First-principles data

Pd2Al, (001) slab, t ≈ 15 Å, outermost Pd atoms replaced with Pt; r²SCAN; work function φ: 5.25 eV
orthorhombic CaIr2B2(0 1 0) surface (space group #70), 9.2 Å thick; GGA-PBEsol; work function φ: 4.53 eV